Computed values

When the reaction cyclo[CH(CH2CH3)CH2CH2CH2CH2]* → cyclo[C(CH2CH3)CH2CH2CH2CH2]* + H* on Ru(10-11) is calculated with rev-vdW-DF2, the C–H distance in the transition state, breaking bond is 1.47 Å, the ν‡ (magnitude of the imaginary frequency, fixed slab) is 745 1/cm, the Bader charge on the adsorbate in the transition state (net) is -0.05 e and the ZPE difference between transition state and initial state is -0.21 eV.
When the decomposition of surface-bound CH<sub>2</sub>CHCHCH to surface-bound CHCHCHCH and hydrogen adatom on Mo(110) is calculated with rev-vdW-DF2, the C–H distance in the transition state, breaking bond is 1.54 Å, the ν‡ (magnitude of the imaginary frequency, fixed slab) is 1009 1/cm, the Bader charge on the adsorbate in the transition state (net) is -1.51 e and the ZPE difference between transition state and initial state is -0.13 eV.
When the reaction Me-amd* → CH3NC(CH3)NCH2* + H* on Rh(111) (Me-amd: N,N'-dimethylacetamidinate) is calculated with rev-vdW-DF2, the C–H distance in the transition state, breaking bond is 1.47 Å, the ν‡ (magnitude of the imaginary frequency, fixed slab) is 891 1/cm, the Bader charge on the adsorbate in the transition state (net) is -0.25 e and the ZPE difference between transition state and initial state is -0.16 eV.